Computed values

| Compound | Space group | System | Method | Remark | Result |
|---|---|---|---|---|---|
| SrMg2Zn9 | C2/m, no. 12 | neutral Zn vacancy (V_Zn) (site 1 of 3), 36-atom cell, from the pure elements | r²SCAN+rVV10 | - | defect formation energy 0.6 eV |
| KAgReBr5Cl | P1, no. 1 | - | MACE-MPA-0 (machine-learned potential) | - | shear modulus (Hill average) 3.84 GPa; Young's modulus (Hill average) 10.30 GPa; highest zone-centre vibration of the computed cell 287.5 cm⁻¹; energy of mixing from KAgReCl6 and KAgReBr6 in the P312 structure -0.221 meV/atom; Poisson's ratio (Hill average) 0.342; longitudinal speed of sound in a polycrystal 1.987 km/s |
| BaScAuTe3 | P21/m, no. 11 | - | r²SCAN+SOC | doubtful: the gap is so narrow that the bands may be inverted | hole mass (harmonic mean over directions) 0.296 m_e |
| SnSb3Te6 | Cm, no. 8 | - | MACE-MPA-0 (machine-learned potential) | doubtful: it includes the strain energy of another functional's geometry | energy of formation -0.2 eV/atom |
| Hf6C3N2O | P-1, no. 2 | - | r²SCAN | - | density of states within about 0.4 eV of the Fermi level 0.220 states/eV per atom |
| TiCu2Ag6 | Immm | - | PBEsol | - | density of states within about 0.4 eV of the Fermi level 0.705 states/eV per atom; spin polarisation near the Fermi level 11.13 %; largest spin moment on one atom 0.502 μB; energy of mixing from TiCu8 and TiAg8 in the I4/mmm structure 63.45 meV/atom |
| Sc2SbBi | P63/mmc | - | PBEsol | doubtful | density of states within about 0.4 eV of the Fermi level 0.283 states/eV per atom |
| MgZn2Se2Te | Cm | (010) surface, 6.2 Å film | HSE06 | - | calculated smallest direct gap 3.074 eV |